Simulation summary

- rhombohedral La2CuFeO6 (space group R-3, #148): r2SCAN+U net magnetic moment 0.7 μB per atom